Calculated properties

According to mTASK, Xe [Im-3m] has an electron effective mass of 0.47 m_0.

According to HSE06+D3(BJ), GeSe [Pmma] (on the lattice of GeS) has an average DOS within approximately ±0.2 eV of the Fermi level of 0.028 states/eV per atom.

At the r²SCAN level, Ti5Rh4Al [P4/mmm] shows an average DOS within approximately ±0.2 eV of the Fermi level of 1.096 states/eV per atom.

At the HSE level, YPd2Sn2 [P4/nmm] shows an average DOS within approximately ±0.2 eV of the Fermi level of 0.400 states/eV per atom.